RbTlSe (R3m, No. 160)
functional: PBE0
calculated E_g^dir: 2.869 eV

AgCuZnSiSe4 (I-4, No. 82)
functional: HSE06
a-axis lattice constant: 5.722 angstrom
lattice constant c: 11.24 angstrom
theoretical density: 5.241 g/cm^3
average nearest-neighbor distance ⟨d_NN⟩: 2.383 angstrom
mean interatomic distance between selenium and its 4 nearest neighbouring atoms: 2.468 angstrom

Y2Pt3CuAl2 (P3m1, No. 156)
functional: HSE06
remark: doubtful: it includes the strain energy of another functional's geometry
E_form: -1.15 eV/atom

Cs2TiBr5I (I4mm, No. 107)
functional: r2SCAN
E_form: -1.81 eV/atom

Ir3Mg (Cmmm, No. 65)
functional: HSE06
cell volume per atom: 14.2 Å^3/atom

Cu2CdSnS2Se2 (C2, No. 5), +1.5% isotropic strain within the (001) plane
functional: LDA
strain energy E_s: 2.603 meV atom⁻¹
mean biaxial stress (tension positive): 1.318 GPa

Ca2La4CoNi3 (Cm, No. 8)
functional: PBEsol
electronic density of states near the Fermi level (within about 0.4 eV): 0.896 states/eV per atom
isotropic shear modulus μ (Hill approximation): 14.19 GPa
Hill-averaged Young's modulus: 38.23 GPa
largest normal-mode wavenumber at the simulation cell's Brillouin-zone center: 170.6 cm-1
E_mix (ref. CaLa2Ni2 and CaLa2Co2, both Cmmm): -0.744 meV atom⁻¹
ν (Hill average): 0.347

Ta2MoPd (P4/mmm, No. 123)
functional: BEEF-vdW
electronic density of states near the Fermi level (within about 0.2 eV): 0.853 states/eV per atom
average Fermi velocity: 4.115 10⁵ m/s
isotropic shear modulus μ (Hill approximation): 71.28 GPa
Hill-averaged Young's modulus: 191.7 GPa
C11: 315.0 GPa
C12: 168.0 GPa

HfZrGe2As2 (P4mm)
functional: OFR2
electronic density of states near the Fermi level (within about 0.2 eV): 0.337 states/eV per atom

Ag5H4F (R-3m, No. 166)
functional: r2SCAN
direction-averaged hole mass m_h (harmonic mean): 0.257 m0

Ga2STe2 (Cc)
functional: PET-OMat-S (machine-learned potential)
E_form: -0.43 eV/atom

KAgO2 (C2/c, No. 15), +1.5% isotropic strain within the (001) plane
functional: r2SCAN+D4
lowest zone-centre optic mode frequency (negative when imaginary): 97.28 cm-1
average high-frequency dielectric constant: 3.737
long-wavelength index of refraction (isotropic average): 1.933

Sn2Ge3C (Cm, No. 8)
functional: r2SCAN+SOC
cell volume per atom: 22.0 Å^3/atom

Ga4Ge2TeSe (I-4, No. 82)
functional: HSEsol+SOC
calculated electronic band gap: 0.83 eV

SrPtSb-type BaPtAs
functional: rSCAN
calculated electronic band gap: 0.00 eV

CaCdSn (P63mc, No. 186)
functional: MACE-MPA-0 (machine-learned potential)
E_form: -0.52 eV/atom